Computed values

At the r2SCAN molecular dynamics level, one impact of a neutral 50 eV Ar atom on a-SiO₂ with 1.4 free OH/nm² (incident along the normal, aimed at a point 0.1 Å from the highest Si atom, on a line that passes 1.28 Å from O at the top and 1.96 Å from H 0.1 Å above the top, slab at 0 K, at the moment of the greatest force on the projectile) (remark: one trajectory, not a mean; a learned potential made the glass) shows a force on the projectile of 76.0 eV/Å, a distance from the projectile to the nearest Si atom of 1.39 Å and a kinetic energy of the projectile of 12.27 eV.

At the r2SCAN molecular dynamics level, one impact of a neutral 5 eV H atom on hydrogen-terminated silicon (100) in the 2×1 reconstruction (one H at each end of every dimer) (along the normal, straight-in line passing 1.92 Å from Si (z = −1.2 Å) and 0.14 Å from Si (z = −2.5 Å), z from the top, slab at 0 K, when the projectile feels its largest force) (remark: one trajectory, not a mean) shows a force on the projectile of 25.9 eV/Å, a distance from the projectile to the nearest Si atom of 1.01 Å, a depth of the projectile (below the host's highest atom, negative above it) of 1.47 Å and a kinetic energy of the projectile of 0.19 eV.